Relaxed structures from a DFT study of Te on Si's site at the perfect screw dislocation in Si (Fd-3m)

They can include metastable forms and reference structures, such as a clean host or a free molecule. Learned potentials proposed many of the starting structures, and made any amorphous part.

The defect in the dipole's cell (Si575Te), relaxed in r2SCAN:
576
Lattice="20.3435 -18.8596 1.9249 19.8426 18.8596 -1.9245 0 0 15.3992" pbc="T T T"
Si 28.892 9.812 -0.947
Si 13.292 8.969 -0.682
Si 26.659 9.07 -0.724
Si 13.283 6.614 -0.624
Si 24.417 13.009 -0.565
Si 17.765 5.876 -0.459
Si 24.438 5.926 -0.528
Si 19.979 9.038 -0.484
Si 15.514 9.769 -0.542
Si 22.2 9.844 -0.527
Si 15.518 12.125 -0.501
Si 22.196 12.202 -0.472
Si 19.984 6.682 -0.447
Si 17.736 12.931 -0.427
Si 17.79 3.522 -0.325
Si 17.722 15.286 -0.29
Si 19.928 16.106 -0.276
Si 15.73 0.365 -0.038
Si 39.061 0.383 0.028
Si 19.858 18.458 -0.03
Si 5.601 0.447 0.084
Si 28.769 0.52 0.28
Si 13.499 -2.81 0.352
Si 26.687 -2.693 0.361
Si 5.49 2.792 0.358
Si 34.522 3.462 0.406
Si 32.302 2.636 0.532
Si 11.317 -3.701 0.642
Si 7.72 3.519 0.603
Si 11.305 -6.021 0.719
Si 7.713 5.896 0.694
Si 29.125 -6.667 0.804
Si 30.016 6.662 0.858
Si 30.022 9.023 0.929
Si 9.056 -6.688 1.049
Si 9.928 6.667 1.041
Si 9.93 9.033 0.956
Si 31.357 -5.969 1.194
Si 31.417 -3.616 1.189
Si 27.765 5.995 1.18
Si 12.169 9.766 1.2
Si 25.549 9.848 1.248
Si 12.203 2.683 1.345
Si 27.751 3.674 1.254
Si 14.413 5.847 1.346
Si 25.549 12.213 1.31
Si 6.767 -2.662 1.383
Si 16.636 6.645 1.442
Si 23.325 6.707 1.409
Si 16.634 9.001 1.4
Si 23.321 9.064 1.38
Si 18.855 9.805 1.442
Si 14.407 12.905 1.419
Si 4.551 -3.487 1.51
Si 25.56 2.795 1.525
Si 14.425 3.489 1.488
Si 21.105 5.903 1.484
Si 18.85 12.16 1.492
Si 21.066 12.968 1.477
Si 33.602 -2.816 1.597
Si 10.284 -0.547 1.6
Si 18.913 2.735 1.632
Si 21.125 3.547 1.61
Si 21.041 15.322 1.621
Si 33.466 -0.473 1.839
Si 25.483 0.437 1.824
Si 16.774 -0.431 1.945
Si 23.318 -0.382 1.894
Si 35.697 0.347 1.939
Si 2.204 0.421 1.915
Si 12.402 0.358 1.877
Si 18.98 0.385 1.892
Si 6.678 -0.335 2.031
Si 19.158 -16.125 2.192
Si 21.369 -15.307 2.207
Si 21.246 -3.541 2.177
Si 16.82 -2.785 2.171
Si 23.45 -2.728 2.202
Si 21.346 -12.952 2.331
Si 19.076 -6.703 2.324
Si 21.291 -5.895 2.326
Si 14.611 -3.59 2.283
Si 27.737 -3.506 2.326
Si 35.653 2.695 2.283
Si 4.367 3.586 2.283
Si 16.878 -12.225 2.377
Si 23.563 -12.146 2.401
Si 16.87 -9.866 2.422
Si 23.555 -9.79 2.422
Si 19.09 -9.06 2.373
Si 14.626 -5.945 2.415
Si 14.655 -13.033 2.473
Si 25.758 -6.626 2.477
Si 10.153 -2.771 2.509
Si 12.412 -9.094 2.626
Si 25.772 -8.98 2.555
Si 12.414 -6.745 2.63
Si 27.98 -5.847 2.641
Si 8.815 2.875 2.649
Si 31.156 3.465 2.577
Si 31.151 5.835 2.709
Si 28.779 0.534 2.807
Si 8.712 0.569 2.929
Si 28.894 9.826 2.907
Si 7.936 -5.867 3.041
Si 11.061 5.86 3.035
Si 32.533 -6.741 3.13
Si 28.906 2.847 3.095
Si 7.948 -3.497 3.159
Si 11.061 3.492 3.176
Si 13.288 6.639 3.229
Si 26.663 6.711 3.164
Si 13.288 9.001 3.173
Si 26.664 9.07 3.152
Si 24.439 5.931 3.331
Si 15.516 9.78 3.311
Si 22.197 9.838 3.321
Si 24.414 12.999 3.273
Te 30.209 -2.891 3.397
Si 17.759 5.869 3.389
Si 19.979 6.676 3.399
Si 19.977 9.033 3.364
Si 15.519 12.135 3.357
Si 22.194 12.195 3.375
Si 17.736 12.939 3.429
Si 34.765 -3.604 3.493
Si 3.404 -2.716 3.492
Si 15.562 2.7 3.469
Si 17.779 3.512 3.52
Si 24.453 3.577 3.451
Si 36.966 -2.788 3.582
Si 22.242 2.766 3.555
Si 17.724 15.294 3.574
Si 19.928 16.11 3.584
Si 26.742 -0.35 3.695
Si 3.247 -0.375 3.829
Si 20.093 -0.403 3.844
Si 36.886 -0.434 3.81
Si 15.6 0.357 3.821
Si 22.284 0.415 3.814
Si 19.841 18.46 3.846
Si 13.375 -0.457 3.924
Si 5.41 0.443 3.901
Si 32.531 0.354 3.899
Si 39.091 0.387 3.851
Si 22.501 -16.087 4.105
Si 17.937 -3.571 4.111
Si 20.145 -2.755 4.08
Si 18.029 -15.35 4.15
Si 17.965 -5.926 4.245
Si 24.603 -3.493 4.182
Si 13.484 -2.802 4.201
Si 5.476 2.803 4.208
Si 18.005 -12.993 4.281
Si 24.694 -12.918 4.328
Si 20.225 -12.182 4.266
Si 20.216 -9.824 4.3
Si 22.437 -9.017 4.335
Si 15.748 -6.73 4.327
Si 22.425 -6.658 4.275
Si 26.812 -2.682 4.265
Si 30.376 -0.387 4.274
Si 34.526 3.485 4.273
Si 13.537 -12.249 4.444
Si 15.753 -9.087 4.363
Si 24.645 -5.849 4.365
Si 32.301 2.685 4.425
Si 26.918 -12.127 4.495
Si 13.536 -9.894 4.505
Si 26.92 -9.766 4.497
Si 11.254 -3.526 4.456
Si 7.66 3.697 4.487
Si 29.152 -6.618 4.647
Si 11.264 -5.902 4.555
Si 7.674 6.018 4.557
Si 29.151 -8.992 4.736
Si 30.02 6.647 4.699
Si 30.019 9.011 4.771
Si 9.935 9.054 4.8
Si 9.05 -6.67 4.907
Si 9.924 6.69 4.881
Si 27.805 5.878 5.041
Si 31.43 -6.022 5.05
Si 27.812 3.502 5.138
Si 12.173 9.777 5.079
Si 25.534 9.871 5.095
Si 6.775 -2.693 5.203
Si 12.212 2.654 5.221
Si 14.411 5.835 5.193
Si 16.636 8.999 5.249
Si 23.316 9.066 5.231
Si 25.534 12.225 5.162
Si 4.557 -3.502 5.347
Si 14.432 3.473 5.341
Si 21.098 5.906 5.332
Si 16.635 6.641 5.292
Si 23.316 6.709 5.259
Si 18.857 9.805 5.291
Si 18.857 12.162 5.342
Si 14.409 12.913 5.283
Si 21.075 12.972 5.327
Si 31.705 -3.739 5.38
Si 8.69 0.54 5.449
Si 25.578 2.782 5.374
Si 33.791 -2.785 5.481
Si 18.904 2.736 5.478
Si 21.116 3.551 5.456
Si 21.055 15.329 5.471
Si 25.679 0.439 5.645
Si 6.574 -0.367 5.734
Si 16.772 -0.435 5.747
Si 23.453 -0.376 5.741
Si 33.696 -0.432 5.747
Si 18.961 0.384 5.717
Si 2.203 0.419 5.814
Si 35.859 0.375 5.8
Si 12.296 0.327 5.87
Si 19.171 -16.122 6.036
Si 21.274 -3.53 6.035
Si 16.814 -2.785 6.011
Si 21.383 -15.31 6.051
Si 14.605 -3.595 6.126
Si 23.491 -2.719 6.068
Si 35.691 2.711 6.129
Si 4.362 3.581 6.139
Si 21.358 -12.953 6.178
Si 16.884 -12.214 6.23
Si 23.576 -12.146 6.25
Si 19.096 -9.051 6.225
Si 19.086 -6.695 6.179
Si 21.304 -5.885 6.179
Si 14.662 -13.017 6.334
Si 16.875 -9.856 6.274
Si 23.569 -9.789 6.273
Si 25.787 -6.638 6.325
Si 14.625 -5.95 6.255
Si 28.04 -3.488 6.307
Si 12.405 -9.093 6.448
Si 25.797 -9.001 6.4
Si 12.404 -6.735 6.431
Si 8.822 2.764 6.355
Si 28.015 -5.849 6.514
Si 10.159 -2.881 6.501
Si 31.127 3.483 6.462
Si 31.137 5.851 6.568
Si 10.263 -0.574 6.777
Si 30.39 -0.572 6.756
Si 28.891 9.812 6.75
Si 7.918 -5.862 6.899
Si 11.043 5.859 6.874
Si 32.528 -6.73 7.032
Si 7.915 -3.496 7.037
Si 30.281 -2.89 6.994
Si 11.029 3.489 6.996
Si 26.654 6.722 6.964
Si 13.296 8.966 7.02
Si 26.658 9.071 6.973
Si 28.918 2.755 7.09
Si 13.283 6.612 7.075
Si 24.418 13.009 7.135
Si 17.765 5.876 7.24
Si 24.439 5.924 7.17
Si 19.98 9.038 7.216
Si 15.516 9.77 7.162
Si 22.2 9.845 7.173
Si 15.523 12.126 7.207
Si 22.197 12.203 7.23
Si 3.425 -2.718 7.337
Si 15.578 2.707 7.326
Si 24.449 3.569 7.293
Si 19.984 6.682 7.251
Si 17.74 12.932 7.28
Si 34.818 -3.598 7.399
Si 22.235 2.765 7.394
Si 17.788 3.523 7.373
Si 17.75 15.285 7.442
Si 19.947 16.107 7.442
Si 37 -2.781 7.473
Si 32.425 0.334 7.617
Si 22.279 0.412 7.616
Si 13.564 -0.451 7.74
Si 3.377 -0.374 7.688
Si 20.072 -0.403 7.669
Si 26.663 -0.37 7.686
Si 36.894 -0.431 7.715
Si 15.728 0.365 7.66
Si 39.078 0.393 7.728
Si 19.863 18.459 7.675
Si 5.6 0.446 7.783
Si 20.14 -2.754 7.922
Si 22.495 -16.087 7.966
Si 18.055 -15.331 7.996
Si 17.93 -3.565 7.956
Si 24.65 -3.5 8.04
Si 13.492 -2.81 8.049
Si 28.774 0.54 8.019
Si 18.02 -12.979 8.128
Si 20.237 -12.174 8.111
Si 20.225 -9.819 8.147
Si 22.435 -6.658 8.125
Si 17.958 -5.921 8.093
Si 5.489 2.791 8.057
Si 34.533 3.474 8.109
Si 24.693 -12.922 8.187
Si 15.749 -9.083 8.214
Si 22.445 -9.014 8.182
Si 15.74 -6.726 8.177
Si 24.659 -5.856 8.21
Si 26.883 -2.697 8.155
Si 32.312 2.658 8.242
Si 13.526 -12.232 8.298
Si 11.312 -3.702 8.339
Si 7.72 3.517 8.302
Si 26.908 -12.118 8.393
Si 13.522 -9.867 8.353
Si 26.912 -9.766 8.377
Si 11.303 -6.021 8.417
Si 7.712 5.892 8.393
Si 29.151 -6.655 8.513
Si 29.148 -9.02 8.599
Si 30.015 6.669 8.558
Si 30.021 9.028 8.628
Si 9.054 -6.688 8.747
Si 9.927 6.661 8.739
Si 9.928 9.026 8.656
Si 31.368 -5.902 8.897
Si 27.763 6.003 8.878
Si 12.165 9.764 8.896
Si 25.549 9.848 8.946
Si 31.38 -3.529 9.025
Si 12.201 2.684 9.042
Si 27.749 3.684 8.954
Si 14.412 5.843 9.045
Si 25.55 12.213 9.009
Si 6.766 -2.662 9.084
Si 16.635 6.643 9.142
Si 23.324 6.707 9.105
Si 16.635 8.999 9.101
Si 23.322 9.064 9.079
Si 18.855 9.803 9.144
Si 14.389 12.909 9.115
Si 4.551 -3.487 9.212
Si 25.563 2.792 9.223
Si 14.424 3.487 9.187
Si 21.105 5.903 9.182
Si 18.851 12.158 9.196
Si 21.067 12.967 9.181
Si 33.613 -2.806 9.276
Si 10.282 -0.548 9.299
Si 18.911 2.736 9.33
Si 21.123 3.547 9.306
Si 21.05 15.321 9.334
Si 25.492 0.433 9.521
Si 33.5 -0.463 9.555
Si 16.771 -0.43 9.642
Si 23.326 -0.382 9.595
Si 2.206 0.42 9.617
Si 12.4 0.358 9.575
Si 18.977 0.386 9.587
Si 35.718 0.36 9.641
Si 6.677 -0.336 9.73
Si 19.168 -16.116 9.893
Si 21.377 -15.3 9.907
Si 21.268 -3.54 9.872
Si 16.811 -2.784 9.863
Si 23.482 -2.725 9.901
Si 21.352 -12.945 10.031
Si 19.082 -6.7 10.023
Si 21.299 -5.893 10.024
Si 14.604 -3.589 9.977
Si 35.663 2.704 9.984
Si 4.365 3.58 9.984
Si 16.885 -12.218 10.077
Si 23.57 -12.141 10.1
Si 16.874 -9.861 10.121
Si 23.566 -9.784 10.125
Si 19.095 -9.056 10.071
Si 14.624 -5.944 10.112
Si 14.662 -13.023 10.173
Si 25.787 -6.62 10.185
Si 28.044 -3.487 10.224
Si 10.152 -2.772 10.209
Si 12.411 -9.092 10.325
Si 25.786 -8.975 10.258
Si 12.412 -6.743 10.329
Si 8.813 2.873 10.349
Si 31.154 3.482 10.28
Si 28.025 -5.854 10.373
Si 31.152 5.847 10.409
Si 28.793 0.561 10.531
Si 8.711 0.567 10.629
Si 28.893 9.827 10.608
Si 7.937 -5.867 10.74
Si 11.059 5.855 10.734
Si 32.515 -6.744 10.823
Si 28.904 2.867 10.796
Si 7.949 -3.497 10.858
Si 11.06 3.489 10.876
Si 13.286 6.633 10.928
Si 26.661 6.715 10.863
Si 13.284 8.993 10.867
Si 26.664 9.072 10.851
Si 30.244 -2.78 10.956
Si 24.438 5.933 11.027
Si 15.51 9.777 11.009
Si 22.199 9.836 11.021
Si 24.417 12.998 10.974
Si 24.448 3.58 11.143
Si 17.759 5.867 11.088
Si 19.979 6.675 11.098
Si 19.978 9.03 11.064
Si 15.506 12.133 11.05
Si 22.197 12.193 11.076
Si 17.725 12.937 11.127
Si 34.723 -3.597 11.195
Si 3.41 -2.717 11.2
Si 15.562 2.699 11.169
Si 17.778 3.512 11.219
Si 36.937 -2.788 11.288
Si 22.238 2.769 11.25
Si 17.7 15.293 11.274
Si 19.912 16.107 11.287
Si 26.748 -0.34 11.397
Si 3.246 -0.376 11.532
Si 20.087 -0.402 11.538
Si 36.886 -0.435 11.514
Si 15.599 0.357 11.52
Si 22.276 0.419 11.506
Si 19.837 18.457 11.549
Si 13.374 -0.456 11.623
Si 32.497 0.348 11.589
Si 5.41 0.44 11.603
Si 39.091 0.385 11.554
Si 22.5 -16.09 11.806
Si 17.925 -3.572 11.797
Si 20.128 -2.756 11.757
Si 18.037 -15.343 11.85
Si 17.961 -5.926 11.939
Si 24.608 -3.49 11.889
Si 13.482 -2.802 11.899
Si 30.374 -0.558 11.854
Si 5.475 2.799 11.91
Si 18.009 -12.988 11.981
Si 24.689 -12.926 12.028
Si 20.229 -12.179 11.965
Si 20.217 -9.822 11.999
Si 22.438 -9.016 12.034
Si 15.746 -6.729 12.024
Si 22.426 -6.658 11.974
Si 26.827 -2.673 11.99
Si 34.52 3.483 11.968
Si 13.539 -12.244 12.144
Si 15.753 -9.085 12.062
Si 24.647 -5.85 12.062
Si 32.298 2.675 12.112
Si 26.911 -12.144 12.196
Si 13.536 -9.891 12.204
Si 26.908 -9.789 12.201
Si 11.254 -3.526 12.155
Si 7.659 3.69 12.189
Si 11.264 -5.902 12.255
Si 7.67 6.009 12.259
Si 29.138 -9.039 12.449
Si 29.142 -6.682 12.368
Si 30.019 6.649 12.4
Si 9.928 9.03 12.508
Si 30.019 9.013 12.472
Si 9.051 -6.669 12.607
Si 9.922 6.672 12.586
Si 31.393 -6.025 12.731
Si 27.802 5.885 12.741
Si 31.4 -3.707 12.838
Si 27.804 3.511 12.836
Si 12.163 9.761 12.769
Si 25.535 9.87 12.796
Si 6.781 -2.693 12.905
Si 12.213 2.653 12.922
Si 14.411 5.835 12.893
Si 16.634 8.997 12.946
Si 23.317 9.065 12.931
Si 25.536 12.224 12.863
Si 14.432 3.472 13.041
Si 21.098 5.906 13.032
Si 16.635 6.639 12.991
Si 23.316 6.708 12.958
Si 18.856 9.803 12.989
Si 18.853 12.16 13.037
Si 14.388 12.904 12.976
Si 21.072 12.971 13.024
Si 4.565 -3.503 13.051
Si 33.592 -2.822 13.124
Si 25.568 2.794 13.069
Si 8.692 0.538 13.15
Si 18.904 2.736 13.177
Si 21.115 3.552 13.155
Si 21.053 15.327 13.166
Si 25.66 0.454 13.332
Si 33.662 -0.463 13.423
Si 6.576 -0.368 13.435
Si 16.77 -0.434 13.446
Si 23.435 -0.37 13.433
Si 18.959 0.385 13.414
Si 2.2 0.416 13.517
Si 35.828 0.355 13.493
Si 12.298 0.327 13.571
Si 19.169 -16.125 13.737
Si 21.228 -3.536 13.709
Si 16.812 -2.785 13.706
Si 23.424 -2.718 13.729
Si 21.38 -15.313 13.752
Si 14.605 -3.595 13.824
Si 35.675 2.696 13.824
Si 4.359 3.578 13.84
Si 21.354 -12.958 13.879
Si 16.881 -12.215 13.929
Si 19.091 -9.054 13.923
Si 19.076 -6.699 13.874
Si 21.29 -5.89 13.872
Si 14.66 -13.019 14.033
Si 23.572 -12.153 13.95
Si 16.871 -9.859 13.973
Si 23.559 -9.797 13.974
Si 25.767 -6.652 14.026
Si 14.625 -5.95 13.954
Si 27.956 -3.505 14.026
Si 12.406 -9.092 14.148
Si 25.785 -9.013 14.101
Si 12.405 -6.734 14.131
Si 8.823 2.762 14.057
Si 27.99 -5.867 14.21
Si 10.164 -2.881 14.203
Si 31.12 3.471 14.153
Si 31.134 5.842 14.266
Si 30.356 -0.589 14.378
Si 10.266 -0.575 14.478
Si 7.921 -5.862 14.6
Si 11.044 5.854 14.579
Si 32.514 -6.749 14.703
Si 7.921 -3.496 14.739
Si 30.187 -2.889 14.659
Si 11.03 3.486 14.699
Si 26.654 6.721 14.668
Si 28.907 2.747 14.78
Si 34.708 -3.604 15.046
Si 3.425 -2.718 15.034
Si 15.579 2.707 15.027
Si 24.445 3.572 14.994
Si 36.921 -2.789 15.146
Si 22.233 2.768 15.094
Si 32.388 0.309 15.291
Si 22.272 0.415 15.315
Si 13.566 -0.451 15.442
Si 3.378 -0.374 15.388
Si 20.067 -0.403 15.368
Si 26.631 -0.351 15.369
Si 36.87 -0.439 15.408
Si 20.13 -2.755 15.617
Si 22.491 -16.09 15.667
Si 18.041 -15.343 15.695
Si 17.923 -3.566 15.654
Si 24.513 -3.521 15.692
Si 18.011 -12.989 15.828
Si 20.228 -12.183 15.811
Si 20.212 -9.829 15.846
Si 22.409 -6.67 15.82
Si 17.955 -5.923 15.792
Si 24.689 -12.926 15.888
Si 15.747 -9.085 15.914
Si 22.43 -9.024 15.88
Si 15.738 -6.728 15.877
Si 24.623 -5.87 15.902
Si 13.523 -12.236 15.997
Si 26.904 -12.124 16.094
Si 13.521 -9.871 16.052
Si 26.902 -9.774 16.078
Si 29.139 -9.03 16.3
